Simulation summary

| Crystal | Symmetry | Case | Method | Remark | Result |
|---|---|---|---|---|---|
| TaSiC2 | P63mc | Cr substituting for Ta, 1 in 8 | GGA-PBE | - | DOS within ~0.4 eV of EF 0.354 states/eV per atom; spin polarization P close to the Fermi level 4.78 %; total spin magnetic moment of the cell 2.117 μB; highest spin moment of any atom 1.885 μB |
| LaB4C2 | Amm2 | - | TPSS | doubtful: the average over energy may be far from the value at the Fermi level itself, and can even change the other way | DOS within ~0.4 eV of EF 0.205 states/eV per atom |